Calculations on a free-standing (100) film of 6 cation layers cut from polar orthorhombic (Pca21) ZrO2 (polar axis c, with 2 HCl taken up on each face per 26 Å² cell) with r2SCAN+rVV10 (remark: not checked against measurements; sensitive to the arrangement of H; the k-mesh can miss a band edge) yield an electron affinity (from the bulk band edge, mean of both faces) of 4.45 eV. Calculations on free-standing TiO<sub>2</sub> in the rutile structure (P42/mnm, (101) slab, thickness = 4 cation layers) (bare) with one-shot HSE06 on r2SCAN+rVV10 orbitals and geometries (remark: not checked against measurements; one-shot gaps come out too wide in this compound; the k-mesh can miss a band edge) yield an electron affinity (mean of both faces) of 3.59 eV and a theoretical band gap (counting any surface states) of 4.1 eV.